DFT results

We ran DD-r2SCAN on interstitial boron in 4H-carborundum (spin magnetic moments of 1 and 0 μB in charge states +2 and +1, respectively) (remark: such values missed their lab check) and found that its PL band width W(0 K) for electron capture by the +2 state is 0.39 eV and its spectral width of the emission at T = 0 K (h⁺ capture, initial q = +1) is 0.53 eV.
We ran HISS on sulfur incorporated on the nitrogen sublattice in β-trisilicon tetranitride (at the N site with 3 Si neighbors (average distance 1.74 Å), spin moment 0 μB in the -1 charge state and 1 μB in the -2 charge state, with the -1 charge state in a metastable structure) (remark: it has rearranged away from the named sites; one charge is never the lowest (negative U); such values missed their lab check) and found that its spectral width of the emission at T = 0 K (h⁺ capture, initial q = -2) is 0.51 eV.
When niobium incorporated on the hafnium sublattice in monoclinic hafnium(IV) oxide (spin magnetic moments of 1 and 2 μB in charge states 0 and -1, respectively) is calculated with r2SCAN meta-GGA (remark: the host also self-traps holes; such values missed their lab check), the spectral width of the emission at T = 0 K (h⁺ capture, initial q = -1) is 0.52 eV.
When As on O's site in β-Ga2O3 [C2/m] (on the O site with 3 Ga neighbours at a mean 1.91 Å, net spin 1 μB at charge +2 and 0 μB at charge +1, in a metastable form at charge +1) is calculated with DD-r2SCAN (remark: one charge is never the lowest (negative U); the host also self-traps holes; such values missed their lab check), the spectral width of the emission at T = 0 K (h⁺ capture, initial q = +1) is 0.51 eV.
We ran r2SCAN meta-GGA on substitutional niobium in c-elemental silicon (spin magnetic moments of 1 and 2 μB in charge states 0 and -1, respectively) (remark: such values missed their lab check) and found that its PL band width W(0 K) for electron capture by the 0 state is 0.07 eV and its spectral width of the emission at T = 0 K (h⁺ capture, initial q = -1) is 0.06 eV.